Simulation summary

Within r2SCAN+U, Ta2MoO6 (P-31m) is found to have a root mean square atomic displacement (Ta, ∥ c, 298 K) of 0.067 angstrom, an rms thermal displacement of Ta atoms normal to the c axis at 298 K of 0.057 angstrom, a root mean square atomic displacement (Mo, ∥ c, 298 K) of 0.053 angstrom, an rms thermal displacement of Mo atoms normal to the c axis at 298 K of 0.055 angstrom, a root mean square atomic displacement (O, ∥ c, 298 K) of 0.074 angstrom and an rms thermal displacement of O atoms normal to the c axis at 298 K of 0.071 angstrom. Within HSE06, the Al 2p3/2 core level of GaAl3N4 (Cm) is found to have an electron binding energy with the valence band edge E_v taken as zero of 70.96 eV. MgCdGe2As4 (I-4) was studied in r2SCAN + SOC (remark: The undoped crystal's own electrons and holes change the coefficient by 10 μV/K or more up to 10¹⁸ per cm³ at 900 K, and the second set's often at heavier doping and lower temperature too. Those values hang on the gap, and on giving electrons and holes the same relaxation time. r2SCAN usually makes a gap too narrow. HSE06 gives these bands a gap of 1.10 eV), where its intrinsic thermopower at 600 K with a scattering rate proportional to the density of states equals -618 uV/K and its intrinsic thermopower at 900 K with a scattering rate proportional to the density of states equals -403 uV/K. Within r2SCAN, langasite-type Sr3Ga3TaSi2O14 (remark: without LO-TO splitting) is found to have a highest Γ-point phonon frequency of 1000 cm⁻¹. Within r2SCAN+rVV10 and r2SCAN, CuGa3As2Te2 (P-4m2) is found to have an effective LO phonon energy ħω_LO of 30 meV. KZnP (P63/mmc) was studied in r2SCAN, where its energy above the convex hull equals 0.0 meV per atom, its atomisation energy per atom equals 2.50 eV per atom and its theoretical density equals 3.10 g cm⁻³. Within HSE06 + SOC, holes in the valence band of PbS2 (Pa-3) is found to have a maximum power factor per unit relaxation time (PF/τ) for Seebeck magnitudes ≥ 100 μV/K at 300 K of 5.3 ×10¹⁰ W/(m K² s). Within r2SCAN+rVV10, SrAu2Se2 (I41/amd) (at 300 K) is found to have a third-order force as a percentage of the second-order force for classical thermal displacements of 26, a % of heat-carrying phonon scattering from 4ph processes of 30 and a coherences' conductivity κ_C as a percentage of total lattice thermal conductivity of 17.